{"compound": "Sc2AlInO6", "space_group": "R3", "method": "MACE-MPA-0 (machine-learned potential)", "enthalpy of formation [eV per atom]": -3.01}
{"compound": "indium aluminum oxide InAlO3", "space_group": "Cc, #9", "method": "DFT (PBEsol)", "enthalpy of formation [eV per atom]": -2.20}
{"compound": "molybdenum phosphide", "space_group": "P-6m2, #187", "method": "DFT (r2SCAN)", "remark": "doubtful: it includes the strain energy of another functional's geometry", "enthalpy of formation [eV per atom]": -0.70}
{"compound": "intermetallic IrCo2Pt", "space_group": "I-4m2, #119", "method": "DFT (PBEsol)", "enthalpy of formation [eV per atom]": 0.04}
{"compound": "HfSO5", "space_group": "Pnma, #62", "method": "DFT (r2SCAN)", "remark": "doubtful: it includes the strain energy of another functional's geometry", "enthalpy of formation [eV per atom]": -2.51}
{"compound": "α-titanium nitride iodide", "system": "2D sheet, layer count 1", "method": "SCAN", "remark": "doubtful: it includes the strain energy of another functional's geometry", "enthalpy of formation [eV per atom]": -1.45}
{"compound": "Ag2PdSn", "space_group": "P3m1", "method": "DFT (r2SCAN)", "remark": "doubtful: it includes the strain energy of another functional's geometry", "enthalpy of formation [eV per atom]": 0.00}
{"compound": "Ga4TeSe3", "space_group": "P3m1", "method": "MACE-MPA-0+D3(BJ) (machine-learned potential)", "enthalpy of formation [eV per atom]": -0.52}
{"compound": "InGaBAs3", "space_group": "P3m1, #156", "method": "DFT (PBEsol)", "enthalpy of formation [eV per atom]": 0.08}
{"compound": "WO3", "space_group": "P4/nmm", "method": "DFT (PBEsol)", "enthalpy of formation [eV per atom]": -2.25, "experiment": "WO3 (P21/c): formation enthalpy -199 kcal/mol"}
{"compound": "WTiNbVO8", "space_group": "Pm, #6", "method": "DFT (PBEsol)", "enthalpy of formation [eV per atom]": -2.56}
{"compound": "SnPbGe2Se2S2", "space_group": "P1, #1", "method": "SevenNet-0 (machine-learned potential)", "enthalpy of formation [eV per atom]": -0.35}
{"compound": "Ta3CrTe7Se", "system": "2D sheet", "method": "DFT (r2SCAN)", "remark": "doubtful: it includes the strain energy of another functional's geometry", "enthalpy of formation [eV per atom]": -0.34}
{"compound": "ordered PbZr0.5Ti0.5O3", "space_group": "Imm2, #44", "method": "DFT (PBE)", "enthalpy of formation [eV per atom]": -2.39}
{"compound": "cobalt nickel silicide CoNi3Si4", "space_group": "P21/m, #11", "method": "DFT (PBE)", "enthalpy of formation [eV per atom]": -0.50}
{"compound": "intermetallic RuCo5Ni", "space_group": "Cm, #8", "method": "DFT (PBE)", "enthalpy of formation [eV per atom]": 0.09}
{"compound": "ordered CaZr0.5Hf0.5O3", "space_group": "R3m, #160", "method": "DFT (PBEsol)", "remark": "doubtful: it includes the strain energy of another functional's geometry", "enthalpy of formation [eV per atom]": -3.33}
{"compound": "As2Se3", "space_group": "C2/m", "method": "PET-OMAD-S (machine-learned potential)", "remark": "doubtful: it includes the strain energy of another functional's geometry", "enthalpy of formation [eV per atom]": -0.13, "experiment": "As2Se3 (phase not stated): formation enthalpy -24.5 kcal/mol, or -0.212 eV/atom (298 K)"}
{"compound": "yttrium scandium indium oxide YSc3In4O12", "space_group": "R3, #146", "method": "SevenNet-0 (machine-learned potential)", "enthalpy of formation [eV per atom]": -2.55}
{"compound": "ordered Cd0.8Hg0.2S", "space_group": "R3m, #160", "method": "DFT (PBE)", "enthalpy of formation [eV per atom]": -0.53}
{"compound": "intermetallic Mo2CuNiAl8", "space_group": "P4/mmm, #123", "method": "SevenNet-l3i5 (machine-learned potential)", "enthalpy of formation [eV per atom]": -0.24}
{"compound": "ReSnS2Te2", "space_group": "Imm2, #44", "method": "DFT (PBE)", "remark": "doubtful: it includes the strain energy of another functional's geometry", "enthalpy of formation [eV per atom]": -0.25}
{"compound": "cadmium magnesium zinc selenide CdMg4ZnSe6", "space_group": "P3m1, #156", "method": "SevenNet-0 (machine-learned potential)", "enthalpy of formation [eV per atom]": -1.05}
{"compound": "MnP-type NiSi", "space_group": "Pnma", "method": "DFT (PBE)", "enthalpy of formation [eV per atom]": -0.51, "experiment": "formation enthalpy -86.1 kJ/mol (298 K)"}